PBEsol run on orthorhombic Fr2LuAgI3Br3 [Fmm2] (remark: doubtful: the cell and its end members may not have kept one structure) finished: Fr2LuAgBr6–Fr2LuAgI6 mixing energy (Fm-3m endmembers as reference) = 6.133 meV atom⁻¹